Calculated properties

With PBEsol, we obtain for Ir3Ru3ZrHf2Sc3 [Imm2, orthorhombic] a calculated band gap of 0.0 eV.

With HSE06, we obtain for ordered Zr0.5Ti0.5FeIrAl [P-4m2, tetragonal] a calculated band gap of 1.6 eV.